Computed values

formula & symmetry & method & mixing energy relative to Zn4SSe2Te and Cd4SSe2Te in the Cm structure [meV/atom] \\
\hline
ZnCd3SSe2Te & Cm, monoclinic & HSE06 & 13.67 \\